CsPaF6 (P-31c) was studied in r²SCAN, where its ρ_calc equals 4.03 g/cm^3, its energy relative to the most stable decomposition products equals 36 meV per atom and its cohesive energy equals 5.37 eV atom⁻¹.
Pb2Mn3O8 (C2/m) was studied in r2SCAN+U, where its E_form equals -1.73 eV atom⁻¹.
Within PBEsol, EuBeSiO4 (I-4) is found to have an energy to promote an f electron to empty band states (Hubbard-I limit) of 3.5 eV.
Within r2SCAN+rVV10, Cs3Bi2Br9 (R32) is found to have a magnetization M of 0.00 Bohr magnetons per atom.
Ra2GaPaO6 (Fm-3m) was studied in r²SCAN, where its magnetization M equals 0.00 Bohr magnetons per atom.
EuP2N4 (I-4) was studied in PBE, where its E_form equals -0.74 eV atom⁻¹.
Sc2ZrCl4 (C2/m) was studied in r²SCAN, where its volume equals 24.8 Å³/atom.
Cs2LiYSb2 (P42/nmc) was studied in r²SCAN, where its ρ_calc equals 4.29 g/cm^3 and its cohesive energy equals 2.94 eV atom⁻¹.
In the lab, BaFe2O4 (hexagonal, P63/mmc) shows a density of 4.78 g/cm³ (298 K, X-ray). Within r2SCAN+U, BaFe2O4 (barium monoferrite) (Cc) is found to have a ρ_calc of 4.37 g/cm^3.
SrLaCuGaO5 (Cm) was studied in r²SCAN, where its ρ_calc equals 5.99 g/cm^3, its energy relative to the most stable decomposition products equals 10 meV per atom and its cohesive energy equals 5.47 eV atom⁻¹.
Cd4Ga3Al5S16 (R-3m) was studied in r2SCANh, where its computed bandgap energy equals 2.87 eV.
Within r²SCAN, MgAu2Pb (P6_3/mmc) is found to have a G of 10 GPa and a Young modulus of 30 GPa.
Within a learned potential, which relaxed it where DFT didn't, La2Cu2O5 (Pmc2_1) is found to have a volume from machine-learning force field relaxation without DFT refinement of 12.99 Å³/atom, a formation energy from geometry optimization with a machine learning interatomic potential alone of -2.386 eV atom⁻¹ and a distance to the convex hull for the structure optimised solely with a machine-learnt potential of 60 meV per atom.
Li4BeO3 (P-1) was studied in PBE, where its magnetization M equals 0.00 Bohr magnetons per atom.
Sr2NiCoN2 (P4_2/mnm) was studied in r²SCAN, where its ρ_calc equals 5.32 g/cm^3, its cohesive energy equals 4.36 eV atom⁻¹ and its DOS(EF) equals 0.255 per eV per atom.
Zr2TiFe3Si3 (Ima2) was studied in r²SCAN, where its computed bandgap energy equals 0.00 eV.
Lu2Fe3Si (P63/mmc) was studied in PBE, where its volume equals 15.3 Å³/atom.
LiSr2NiO4 (I4/mmm) was studied in r2SCAN+U, where its ρ_calc equals 4.81 g/cm^3 and its energy relative to the most stable decomposition products equals 52 meV per atom.
K2PbCl6 (P21/c) was studied in HSEsol, where its E_form equals -1.40 eV atom⁻¹.
Within r2SCAN+rVV10, Np2C (R-3m) (spin-restricted) is found to have a volume of 15.2 Å³/atom.
Li2SnSiS4 (I-42m) was studied in r2SCAN+rVV10, where its volume equals 19.6 Å³/atom.
Within r²SCAN, V2ReN2 (I4/mmm) is found to have a magnetization M of 0.00 Bohr magnetons per atom.
Within r²SCAN, AcPtIn2 (Cmcm) is found to have a computed bandgap energy of 0.00 eV.
GeC4F2 (P21) was studied in HSE06, where its computed bandgap energy equals 0.00 eV.
Within r²SCAN, Cs2CdO2 (Pbcn) is found to have a magnetization M of 0.00 Bohr magnetons per atom.
CuRuO2 (R-3m) was studied in r²SCAN, where its ρ_calc equals 7.27 g/cm^3, its energy relative to the most stable decomposition products equals 141 meV per atom, its cohesive energy equals 4.72 eV atom⁻¹ and its DOS(EF) equals 0.32 per eV per atom.
Within r2SCAN+U, Na3CrO4 (I-42m) is found to have a maximum local moment m_max of 0.79 μ_B, a magnetisation μ0M of 0.00 T and an energetic preference for ferromagnetism over the lowest-lying alternative ordering of -2 meV per magnetic atom.
Li4ZnS3 (P3m1) was studied in r²SCAN, where its magnetization M equals 0.00 Bohr magnetons per atom.
Within G0W0 with spin-orbit coupling, PbF4 (lead(IV) fluoride) (I4/mmm) is found to have a computed bandgap energy of 4.99 eV.
Pb2Cl3F (Fdd2) was studied in HSE06, where its computed direct band gap equals 4.75 eV, its ρ_calc equals 5.35 g/cm^3 and its energy relative to the most stable decomposition products equals 68 meV per atom.
L21 TiMnRh2 was studied in r²SCAN, where its computed bandgap energy equals 0.00 eV.
Within vdW-DF3-opt2, MoO2Cl2 (Fmm2) is found to have an exfoliation energy (E_exf) of 11.4 meV/Å².